According to an independent-particle absorption spectrum (r2SCAN+rVV10, shifted to HSE06's gap), ordered Hg₀.₅Cd₀.₅S (Ibam) (gap: HSE06, wavelength: 589, thickness: 500) has an Abbe number of 11.1.

According to DFT-PBEsol, MgPtSi (F4̄3m) has a crystal density of 7.93 g/cm3 and a DOS at E_F of 0.44 per eV per atom.

At the HSE06 with spin-orbit coupling level, zinc-blende gallium arsenide shows a ΔE_g (smallest vertical gap minus band gap, HSE06 with SOC) of 0.00 eV and a HSE06 band gap reduction due to spin-orbit coupling of 0.12 eV.

At the DFT-r2SCAN level, Hf₃P (I4̄) shows a net magnetization of 0.00 Bohr magnetons per atom.

According to DFT-PBEsol, TcRh (R3̄m) has an atomic volume of 13.7 Å³/atom.

At the r2SCAN+rVV10 level, MoSeS (P3m1) shows an atomic volume of 19.3 Å³/atom.

At the DFT-r2SCAN level, YNiIr₃Zn (P6̄m2) shows a highest Γ-point phonon frequency without LO–TO splitting of 301 1/cm, a lowest optical phonon frequency of 35 1/cm and a frequency ω for in-phase motion of yttrium and its periodic copies of 96 1/cm.

According to DD-r2SCANH with spin-orbit coupling, Rb₂LiScCl₆ (Fm3̄m) has a theoretical energy band gap of 7.26 eV.